With r2SCAN, we obtain for an extra He atom in amorphous WN (in one cell, at the most stable site, with nearby atoms N 2.18, N 2.20, N 2.40, W 2.68, W 2.81, W 2.93, W 3.00, W 3.01, W 3.07, W 3.10, W 3.28, W 3.40 Å away) (remark: a learned potential made the glass) a net Bader charge of the helium atom of -0.05 e, an estimated helium partial volume v_He of 2.4 Å3 and a max. host atom displacement (N moves most) of 0.13 angstrom.
Calculations on an added helium atom in amorphous MoN (in one cell, at the highest saddle of the easiest endless path, with nearby atoms Mo 1.83, N 1.84, N 1.96, N 1.99, Mo 2.27 Å away) with r2SCAN (remark: a learned potential made the glass) yield a net Bader charge of the helium atom of -0.06 e, an estimated helium partial volume v_He of 8.9 Å3, a ΔM<sub>tot</sub> upon adding one He atom of 1.12 Bohr magnetons and a max. host atom displacement (Mo moves most) of 1.05 angstrom.
Calculations on He bound to the N vacancy in TiAlN<sub>2</sub> (I4<sub>1</sub>/amd) (He next to 2 Ti and 1 Al and 3 N) with r2SCAN yield a He Bader charge of -0.15 e and a Bader atomic volume of helium of 4.0 Å3.
Calculations on one He atom in a-Na<sub>2</sub>Si<sub>2</sub>O<sub>5</sub> (at one cell's bottleneck, in a ring of 1 Na, 5 Si and 6 O atoms, centred 1.51 Å from the nearest atom of the undisturbed glass, closest contact He to Na 2.01 Å, at the transition state) with r2SCAN+rVV10 (remark: a learned potential made the glass; the top is approximate, as no saddle converged) yield a net Bader charge of the helium atom of -0.02 e, a maximum displacement magnitude among the glass matrix atoms of 0.69 angstrom and a strain energy of the glass network of 0.25 eV.
Calculations on one He atom in a-As<sub>2</sub>Se<sub>3</sub> (at one cell's bottleneck, centred 2.08 Å from the nearest atom of the undisturbed glass, closest contact He to Se 2.61 Å, at the transition state) with r2SCAN+rVV10 (remark: a learned potential made the glass; a lower path may be missing) yield a net Bader charge of the helium atom of -0.04 e, a maximum displacement magnitude among the glass matrix atoms of 0.59 angstrom and a strain energy of the glass network of 0.20 eV.
Calculations on an added helium atom in amorphous Ti<sub>35</sub>Si<sub>22</sub>N<sub>43</sub> (in one cell, at the most stable site, with nearby atoms N 2.62, N 2.73, Si 2.91, Ti 3.01, Ti 3.07, Ti 3.52, Ti 3.65 Å away) with r2SCAN (remark: a lowest site has an imaginary mode, so a lower one may exist; a learned potential made the glass) yield a net Bader charge of the helium atom of -0.04 e, an estimated helium partial volume v_He of 1.7 Å3 and a max. host atom displacement (Si moves most) of 0.73 angstrom.